DFT (PBEsol) predicts that Rh substituting for Zn in zinc-blende ZnS (F-43m, cubic) (6.25% Rh doping) has a cell spin magnetic moment of 3 Bohr magnetons and a max. atomic spin moment ms of 1.474 Bohr magnetons.